DFT results

DFT-r2SCAN predicts that monoclinic Li₃CaTaO₅ (Cm, no. 8) has an energy of formation of -2.78 eV/atom.

r²SCAN+rVV10 predicts that rhombohedral Bi₂SnSe₄ (R3m, no. 160) has an energy of formation of -0.42 eV/atom.

DFT-r2SCAN gives Li4(O2)F3 (R-3m) an energy of formation of -2.44 eV/atom.

When MgH2 (P42/mnm) is measured, the formation enthalpy is -76.15 kJ/mol (298 K). DFT-r2SCAN gives tetragonal MgH₂ (I4₁/amd, no. 141) an energy of formation of -0.23 eV/atom.

DFT-r2SCAN predicts that orthorhombic LiRhCuGe (Pnma, no. 62) has an energy of formation of -0.38 eV/atom.

r²SCAN+rVV10 predicts that tetragonal LiMnBi (P4/nmm, no. 129) has an energy of formation of -0.33 eV/atom.

Experiment gives GeS (Pnma) a formation enthalpy of -69 kJ/mol, or -0.358 eV/atom (orthorhombic). DFT-PBEsol predicts that orthorhombic GeS has an energy of formation of -0.31 eV/atom.

DFT-HSE06 gives tetragonal LiRaF₃ (P4/nmm, no. 129) an energy of formation of -3.48 eV/atom.

DFT-r2SCAN gives trigonal KSrBiO₃ (P3̄, no. 147) an energy of formation of -2.00 eV/atom.

DFT-r2SCAN gives tetragonal CsRbBr₆ (I422, no. 97) an energy of formation of -1.05 eV/atom.

DFT-r2SCAN gives Sr4Au3 (I-43d) an energy of formation of -0.71 eV/atom.

rev-vdW-DF2 predicts that Ge2ICl7 (R3) has an energy of formation of -0.93 eV/atom.

DFT-r2SCAN gives orthorhombic Na₂HgS₂ (Ibam, no. 72) an energy of formation of -0.84 eV/atom.

DFT-r2SCAN predicts that tetragonal BaNiSi₃ (I4mm, no. 107) has an energy of formation of -0.36 eV/atom.

r²SCAN+rVV10 predicts that orthorhombic TaBr₂F₂ (Cmmm, no. 65) has an energy of formation of -2.16 eV/atom.

DFT-r2SCAN predicts that orthorhombic Tc₂BeB (Amm2, no. 38) has an energy of formation of -0.35 eV/atom.

When LiHg (Pm-3m) is measured, the formation enthalpy is -88 kJ/mol. DFT-r2SCAN gives CsCl-type LiHg an energy of formation of -0.38 eV/atom.

Measurements on TeO2 (P41212) find a formation enthalpy of -77.69 kcal/mol (298 K). r²SCAN+D4 predicts that orthorhombic TeO₂ (P2₁2₁2₁, no. 19) has an energy of formation of -1.10 eV/atom.

DFT-r2SCAN gives cubic Sc₂Rh₆P (Fm3̄m, no. 225) an energy of formation of -0.86 eV/atom.

DFT-r2SCAN predicts that orthorhombic InO(OH) (Pmn2₁, no. 31) has an energy of formation of -1.57 eV/atom.

r²SCAN+rVV10 predicts that cubic KBaCeTaO₆ (F4̄3m, no. 216) has an energy of formation of -3.25 eV/atom.

DFT-r2SCAN gives Mg5InSi (P4/mmm) an energy of formation of -0.08 eV/atom.

DFT-HSE06 predicts that trigonal Ba₂Pb₂Al₂O₇ (P3̄m1, no. 164) has an energy of formation of -2.45 eV/atom.

DFT-r2SCAN gives Cs2AuSn2 (Cmcm) an energy of formation of -0.18 eV/atom.